Computed values

[r2SCAN+rVV10] a free-standing (111) film of 5 cation layers cut from non-polar orthorhombic (Pbcn) Hf0.5Zr0.5O2, indexed on a 4.9 × 5.7 × 5.2 Å cell, Hf and Zr in alternate planes, with 2 H2O taken up on each face per 48 Å² cell (remark: this method missed its lab check): E_surf (mean of both faces, relative to the crystal and free H2O at 0 K) = 0.35 J m-2, average adsorption energy E_ads per H2O molecule, referenced to the clean slab (negative if favourable) = -1.903 eV